Simulation summary

Q: What does PBEsol on HSE06 geometries give for a regular C-C bond with added 2 H (charge 0; 0.6 Å into the 4H-SiC from the interface at the Si face (0001) of 4H-SiC; nearest its centre are C at 0.4 Å, H at 1.1 Å and C at 1.3 Å) in a stack of SiO₂ on the polar planes of SiC (4H polytype, model 4) (remark: atoms' shifts narrowly missed their lab check; one small model of the interface; the named bond stays whole, and another breaks)?
A: The initial-state C 1s BE with the defect minus that without it, for one atom 0.4 Å from the defect center is -0.73 eV, the initial-state C 1s BE with the defect minus that without it, for one atom 1.3 Å from the defect center is -0.10 eV, the initial-state C 1s BE with the defect minus that without it, for one atom 1.9 Å from the defect center is -0.09 eV, the initial-state Si 2p BE with the defect minus that without it, for one atom 2.5 Å from the defect center is -0.15 eV, the initial-state Si 2p BE with the defect minus that without it, for one atom 2.7 Å from the defect center is 0.06 eV and the initial-state C 1s BE with the defect minus that without it, for one atom 2.7 Å from the defect center is -1.32 eV.